Calculated properties

formula & space group & method & result \\
\hline
orthorhombic Sb2Te2Se & Pnma, #62 & r2SCAN+rVV10 & nearest neighbours (Sb–Se) 2.59 Å; nearest neighbours (Sb–Te) 2.85 Å \\
rhombohedral platinum tribromide (PtBr3) & R-3, #148 & DFT-r2SCAN & r2SCAN gap without the coupling 1.11 eV \\
ZnTa2(P2O7)3 & P21/c & DFT-r2SCAN & formation energy -2.5 eV/atom \\
tetragonal La6SnGe & P4/mmm, #123 & DFT-r2SCAN & nearest neighbours (La–Ge) 3.45 Å; nearest neighbours (La–La) 3.45 Å; nearest neighbours (La–Sn) 3.51 Å \\
RbTl3U2S6 & C2/m & r2SCAN+rVV10 & net magnetic moment 0.0 μB/atom \\
trigonal Cs3Ag2AcF9 & P-3m1, #164 & DFT-r2SCAN & formation energy -2.8 eV/atom \\
tetragonal NdOI & P4/nmm, #129 & r2SCAN+rVV10 shifted to the HSE06 gap & refractive index at long wavelengths 2.13; electronic permittivity 4.52; refractive index at 589 nm 2.19; birefringence at long wavelengths 0.105; birefringence at 589 nm 0.117; Abbe number 26 \\
orthorhombic Ba8MgIn2 & Immm, #71 & DFT-r2SCAN & volume 47 Å³/atom \\
tetragonal Ba2PdIn4Ga3 & P-4m2, #115 & DFT-r2SCAN & nearest neighbours (In–Ga) 2.74 Å; nearest neighbours (Pd–In) 2.74 Å; nearest neighbours (Ba–Pd) 3.64 Å \\
monoclinic LaIrAl11 & C2/m, #12 & DFT-r2SCAN & interband ε2 (0.5 eV) 142; interband ε2 (0.75 eV) 97; interband ε2 (1 eV) 68; interband ε2 (1.25 eV) 56; interband ε2 (1.5 eV) 46; interband ε2 (2 eV) 29 \\
orthorhombic MgCu2Zn3 & Cmcm, #63 & DFT-r2SCAN & plasma frequency 6.73 eV; rms Fermi velocity 9.76 ×10⁵ m/s; resistivity times mean free path 11.3 ×10⁻¹⁶ Ω m²; lowest plasma frequency 5.73 eV; highest plasma frequency 7.60 eV; resistivity times mean free path along best axis 9.29 ×10⁻¹⁶ Ω m² \\
monoclinic Mg3Zn3As4 & Cm, #8 & DFT-r2SCAN & gap slope with pressure 50.8 meV/GPa; calculated gap slope with log volume -2.88 eV; calculated least direct gap slope with log volume -2.88 eV; hydrostatic bulk modulus 56.8 GPa \\
NaIn2NpBr6 & R3 & r2SCAN+rVV10 & formation energy -1.4 eV/atom \\
hexagonal KPb2(CO3)2F & P63/mmc, #194 & r2SCAN shifted to the HSE06 gap + spin-orbit coupling & refractive index at long wavelengths 1.91; electronic permittivity 3.67; refractive index at 589 nm 1.96; birefringence at long wavelengths 0.224; birefringence at 589 nm 0.247; Abbe number 26 \\
RbNaIn2Br4 & P2/m & r2SCAN+rVV10 & calculated least direct gap 2.45 eV \\
orthorhombic BaSrRh2In4 & Amm2, #38 & DFT-r2SCAN & plasma frequency 3.90 eV; rms Fermi velocity 5.74 ×10⁵ m/s; resistivity times mean free path 19.6 ×10⁻¹⁶ Ω m²; lowest plasma frequency 2.95 eV; highest plasma frequency 4.48 eV; resistivity times mean free path along best axis 14.7 ×10⁻¹⁶ Ω m² \\